Formula; Space group; Functional; Remark; Formation energy [eV/atom]
C6Br4F8N2O6; P-1, No. 2; r²SCAN; doubtful: it includes the strain energy of another functional's geometry; -0.77